(Al, Nb) co-doped monoclinic HfO₂ (P21/c) with 6.25% Al and 6.25% Nb on the cation sites, zero external stress, random alloy modelled by one Hf₂₈Al₂Nb₂O₆₄ SQS by HSE06 (remark: not checked against measurements) -> short lattice constant of the pseudocubic cell 5.095 Å, bpc (apc ≤ bpc ≤ cpc) 5.121 Å, max(apc, bpc, cpc) 5.300 Å
Zr-doped monoclinic (P21/c) HfO₂ with 50% of the cation sites substituted, the dopants filling adjacent cation planes in turn, normal to the polar phase's c axis, fully relaxed Hf₁₆Zr₁₆O₆₄ supercell by r2SCAN -> short lattice constant of the pseudocubic cell 5.135 Å, bpc (apc ≤ bpc ≤ cpc) 5.201 Å, max(apc, bpc, cpc) 5.314 Å